Simulation summary

When Ti2Cu3Al (space group #194) is calculated with PBEsol, the formation enthalpy is -0.2 eV per atom.

We ran PBEsol on TaMn5Al4 (space group #123) and found that its formation enthalpy is -0.2 eV per atom.

When Mn2GaGe (space group #107) is calculated with HSE06 (remark: doubtful: it includes the strain energy of another functional's geometry), the formation enthalpy is 0.1 eV per atom.

We ran PBEsol on ordered Sn0.125Ge0.25Si0.625 (space group #111) and found that its formation enthalpy is 0.1 eV per atom.

We ran r2SCAN+SOC on VMoB2 (space group #26) and found that its formation enthalpy is -0.7 eV per atom.

We ran optPBE-vdW on Nb4Ru5Co (space group C2/m) (remark: doubtful: it includes the strain energy of another functional's geometry) and found that its formation enthalpy is -0.2 eV per atom.

We ran mBEEF on Nb5V2CN6 (space group P3m1) (remark: doubtful: it includes the strain energy of another functional's geometry) and found that its formation enthalpy is -1.0 eV per atom.

When Pd7SnP2Te2 (space group #139) is calculated with PET-OMat-S (machine-learned potential), the formation enthalpy is -0.5 eV per atom.

When SrSO3 (space group #11) is calculated with r2SCAN+D4 (remark: doubtful: it includes the strain energy of another functional's geometry), the formation enthalpy is -2.5 eV per atom. Experiment gives SrSO3 (phase not stated) a formation enthalpy of -1177 kJ/mol, or -2.44 eV/atom (298 K).

We ran PBEsol on MnCo4Ga5 (space group #123) and found that its formation enthalpy is -0.3 eV per atom.

When CdIn2SiAs4 (space group #121) is calculated with rSCAN (remark: doubtful: it includes the strain energy of another functional's geometry), the formation enthalpy is -0.3 eV per atom.

When Ti3Zn2Ga (space group #65) is calculated with r2SCAN+SOC (remark: doubtful: it includes the strain energy of another functional's geometry), the formation enthalpy is -0.3 eV per atom.

We ran rMS-RPBEl on Ca2HfIr3 (space group #194) (remark: doubtful: it includes the strain energy of another functional's geometry) and found that its formation enthalpy is -0.5 eV per atom.

We ran MACE-MPA-0 (machine-learned potential) on Nb4AlSiC2 (space group #187) and found that its formation enthalpy is -0.6 eV per atom.

When PtGeS2Se (space group #12) is calculated with r2SCAN+rVV10, the formation enthalpy is -0.4 eV per atom.

We ran r2SCAN on LiCuAl2Se4 (space group #121) and found that its formation enthalpy is -1.0 eV per atom.